Calculated properties

Task: estimate the r2SCAN+rVV10//rev-vdW-DF2 result for Si3H8* dissociation into SiH3SiH2SiH2* and H* on the Si-terminated (112) surface of tetragonal MoSi2 with 8.1 preadsorbed Cl atoms per nm² (1.24 nm² cell) (remark: the same calculation in rev-vdW-DF2 missed its lab check on clean surfaces' barriers; the surface itself rearranges; the layer has a lower arrangement that the search missed; the layer rearranges into a higher form than its reference, and a lower one may exist; may include a further rebuilding of the surface).
Answer: Ea from the adsorbed reactant 1.59 eV

Task: estimate the DFT-PBEsol result for the band of the bend of OH bonded to Si (mixed with the Si-O stretch of OH bonded to Si; motion of the slab's own bonds; the higher in wavenumber of 2 such; one mode per cell) at the reacting site before the step O-MoOCl3* + H → O-MoOCl2* + HCl (earlier: MoOCl4 binds at O-H and loses Cl as HCl) on α-cristobalite SiO2(101) slab bearing 4.9 single silanols (≡Si-OH) per square nanometer of surface (1.6 nm² cell) (remark: such values missed their lab check in r2SCAN+rVV10).
Answer: ν̃_harm 987 1/cm

Q: What does B2GP-PLYP-D3(BJ)//ωB97X-D3(BJ) give for the gas-phase ion-pair formation e⁻ + HfBr(NMe2)2 → HfBr(NMe2)⁻ + NMe2⁺ (rearranged) + e⁻ (remark: not checked against measurements)?
A: The thermochemical onset at 0 K is 9.04 eV.

Task: estimate the LAK ΔSCF on r2SCAN geometries result for a Ga atom (with a share of the trapped electrons; neighbours O at 1.86, 1.89 and 1.91 Å; nearest metal Ga at 2.38 Å; 1.63 Å from the defect) at an O vacancy holding one H (charge -1; as H on metal; the missing O was bonded to 1 In and 2 Ga; nearest metals Ga at 1.4 Å, Ga at 1.6 Å, In at 2.4 Å, Ga at 2.8 Å and Ga at 3.4 Å) in amorphous InGaO_x (In/Ga = 1/5) (remark: not checked against measurements; a learned potential made the glass; metals trap two of the electrons, and in HSE06 such forms are almost never as stable as charge +1; without the cell's charged background, about 0.2 eV higher per unit of positive charge).
Answer: XPS chemical shift ΔEb of the Ga 2p level relative to its mean in the defect-free film -0.65 eV

Task: estimate the ωB97M-V/SMD//B3LYP-D4 result for the aqueous oxidation of the Si-H bond of SiH(GeH3)(OH)-H (a cluster model of SiGe) by H2O2 (3 further explicit waters, etchant at 1 mol/L, an alternative to the lowest path found, multistep oxidation) (remark: this method missed its lab check; probably too high, as this functional overestimates saddles with a long O-O bond).
Answer: maximum Gibbs energy rise from the reactants or any minimum to a later transition state at 25 °C 133.1 kJ/mol

Q: What does PBEsol ΔSCF on r2SCAN+rVV10 geometries give for a surface Hf atom (bonded to 6 O, and to Cl of the adsorbate; 1.1 Å below the adsorbate-free surface's top heavy atom) beside intact adsorbed BCl3 on surface-hydroxylated m-HfO2(001) (7.6 OH_br/nm²) (coverage 0.95 per nm²) (remark: its lab check passed, but had no case like this; its calibration, in a metal, may not carry over; less sure for a transition metal in a compound)?
A: The BE(Hf 4f7/2) relative to E_vac of the surface prior to adsorption (single-line experimental calibration) is 21.41 eV.

Q: What does r2SCAN-D4//ωB97X-D3(BJ) give for the gas-phase ligand exchange PtH2(MeCp)(CH3) + AlH3 → PtH3(MeCp) + AlH2(CH3) (remark: not checked against measurements; part of the path wasn't followed, so the barrier may be higher)?
A: The H(TS) − ΣH(isolated starting reactants) at 298 K for step 2 of 2 on the singlet path is -52.2 kJ/mol.

Task: estimate the optB88-vdW//rev-vdW-DF2 result for NH2/Mo(110) with 2.3 acac nm⁻² preadsorbed (1.75 nm² cell, acac: acetylacetonate) (remark: the same calculation in rev-vdW-DF2 missed its lab check on clean surfaces; the layer rearranges into a lower form than its reference).
Answer: formation energy referenced to gas-phase NH3 and H2 -1.09 eV

Q: What does DFT-r2SCAN give for Li on In's site in bixbyite In2O3 in Ia-3 (C2-symmetric In site, charge +1, 1 unpaired electron)?
A: The Li off-centering distance d_off is 0.42 Å.

Task: estimate the ωB97M-V//ωB97X-D3(BJ) result for the insertion HfCl4(g) + SiHCl(g) → Hf(SiHCl2)Cl3(g) (remark: this method missed its lab check on transition metals' reaction enthalpies; the bond is only partly broken in the product).
Answer: ΔrH(298 K) -81.1 kJ/mol, molar Gibbs energy change on reaction at 100 °C and a pressure of 1 bar -24.3 kJ/mol, molar Gibbs energy change on reaction at 200 °C and a pressure of 1 bar -8.3 kJ/mol, molar Gibbs energy change on reaction at 300 °C and a pressure of 1 bar 7.6 kJ/mol and molar Gibbs energy change on reaction at 400 °C and a pressure of 1 bar 23.4 kJ/mol

Q: What does LC-ωPBE give for a near-interface Si dangling bond with three Si back-bonds at HfO2/Si(001) (0.6 Å into the Si from interface 1, the upper (001) face of Si against HfO2, total charge 0, reaction: Si• + HCl → Si-Cl + H) (remark: one path at one site in one model; the bonds that change differ from those named; not checked against measurements)?
A: The reaction energy at infinite separation of reactants and products is 1.38 eV.

Q: What does r2SCAN+rVV10 give for the etch step Cl2(g) → Cl (on 1 In and 1 P) + Cl (on 1 In), with the surface's In-P parted (Cl2 breaking its Cl-Cl bond) on clean InP(110) slab (1.47 nm² cell)?
A: The Cl-Cl distance at the transition state, a bond that the reaction breaks is 2.43 Å and the ω_imag at the TS, lower bound on its absolute value is 59 1/cm.

Q: What does PW6B95-D3(BJ)//ωB97X-D3(BJ) give for the product complex of the gas-phase ligand exchange Ru(acac)3 + BH3 → RuH(acac)2 + BH2OC(CH3)(CHC(CH3)(O)) (doublet; acac: acetylacetonate) (remark: not checked against measurements)?
A: The 298 K enthalpy referenced to the isolated reactants is -129.6 kJ/mol.

Q: What does DFT (LDA) give for polar Pca2₁ HfO2 containing La on 6.25% of cation sites together with compensating O-site vacancies on 1.56% of O sites ((111) film at +2% biaxial strain, one quasi-random Hf30La2O63 cell, uniform polarization reversal with oxygen crossing the cation planes, through Pbcm) (remark: not checked against measurements)?
A: The ferroelectric switching barrier is 158.7 meV per formula unit, the energy of the switched state relative to the initial state, with the dopant sites unchanged is -0.9 meV per formula unit and the c-axis spontaneous polarization, half the polarization change on switching is 69.2 μC/cm².

Q: What does r2SCAN+rVV10 give for a lone Ta atom adsorbed on Cu(100) with both in-plane lattice constants expanded by 3% (remark: this method missed its lab check on metal adatoms; the adatom is metastable, as it's lower once it enters or rearranges the surface; functionals disagree on its spin)?
A: The energy of adsorption from the free atom (negative for stable adsorption) is -4.697 eV.

Q: What does DD-PBE0 on HSE06 geometries give for W(Hf)-Vac(O) in HfZrO4 in Pc, No. 7 (polar orthorhombic phase, Hf and Zr in alternate (001) planes, charge 0, spin 1, on the O site with 2 Hf and 2 Zr at a mean 2.19 Å, about C1 symmetry, nucleus: O with 1 Hf at 2.14 Å, 2 Zr at 2.15 to 2.21 Å and 1 W at 2.17 Å, 2.17 Å from the atom with the most spin)?
A: The isotropic ¹⁷O hyperfine constant A_iso is 3.04 MHz, the ¹⁷O anisotropic HFCC A_aniso (A∥ = A_iso + 2A_aniso) is 1.82 MHz, the eQV_zz/h at the ¹⁷O nucleus is -2.98 MHz and the net unpaired spin inside the atomic Voronoi polyhedron is 0.056 electrons.

Task: estimate the DFT-r2SCAN result for Sb at an Pd site in a-Pd80Si20 (mean over sites) (remark: not checked against measurements; a learned potential made the glass; sites were chosen for an easy hop of the host's atom).
Answer: jump barrier into an adjacent palladium vacancy 0.29 eV

Q: What does PBEsol ΔSCF on r2SCAN+rVV10 geometries give for a Cl atom (bonded to W; Cl-W 2.26 Å) of intact adsorbed WOCl4 on (111) surface of iridium with 25% of its fcc hollows occupied by oxygen in a 2×2 superstructure (coverage 0.98 per nm²) (remark: not checked against measurements; partly dissociated, with a bond stretched by over 18%; at best metastable, as a reacted form is lower; a bond of the surface opens)?
A: The Cl 2p3/2 BE shift (after adding the work function of the surface without adsorbates, reference: Cl attached to W in WOCl4 vapor) is -2.04 eV.

Task: estimate the r2SCAN+rVV10 result for the etch step (*Si)2(*SiCl)SnCl + Cl2(g) → (*Si)2SnCl2 + *SiCl2 (Cl2 breaking the Sn-Si dimer bond; Sn in place of the reacting Si atom) on Si(100)-(2×1), with one Cl on each dimer atom (1.18 nm² cell).
Answer: zero-point contribution to the adsorption energy of the reactant 0.01 eV

Q: What does rev-vdW-DF2 give for the reaction H2O* → OH* + H* on Ru(0001) precovered with 9.8 CO per nm² (1.02 nm² cell)?
A: The breaking O-H bond distance at the TS is 1.50 Å, the magnitude of the TS imaginary frequency with the slab atoms held fixed is 1103 1/cm, the q_Bader(ads) at the TS is -0.30 e and the zero-point energy correction to the forward activation energy is -0.23 eV.

Q: What does DFT-r2SCAN give for the Σ67 (337)[1-10] symmetric tilt grain boundary in rock-salt MgO (remark: not checked against measurements)?
A: The separation energy is 2.25 J m⁻².

Task: estimate the DFT-r2SCAN result for In at an Zr site in a-ZrB2 (mean over sites) (remark: not checked against measurements; a learned potential made the glass).
Answer: substitutional formation energy referenced to bulk In and bulk Zr 3.27 eV

Task: estimate the DFT-r2SCAN result for an O atom (bonded to 2 In and 1 Ga; 3.00 Å from the defect) at an O vacancy (charge +2; the missing O was bonded to 3 In and 1 Ga; nearest metals In at 2.3 Å, In at 2.4 Å, Ga at 2.4 Å, In at 2.5 Å and Ga at 3.7 Å) in amorphous In-Ga-Zn oxide (In:Ga:Zn = 3:2:1) (remark: not checked against measurements; a learned potential made the glass; without the cell's charged background, about 0.2 eV higher per unit of positive charge; with the core hole its sign may differ).
Answer: O 1s BE shift (initial state only) vs. mean O BE of the defect-free film -0.17 eV and initial-state O 1s core-level binding energy shift relative to the same atom in the defect-free structure 0.14 eV

Q: What does DD-PBE0 on r2SCAN geometries give for amorphous SiOCN with 11% H and one added Sn atom (charge 0, mean over cells) (remark: not checked against measurements; the glass is a bond-switching model; a lower path may be missing)?
A: The migration barrier over 10 Å from the lowest-energy site is 3.12 eV.